Q: What does DFT-PBEsol give for PdPbS (Pca2_1, orthorhombic)?
A: The mean atomic volume is 20.1 A^3/atom.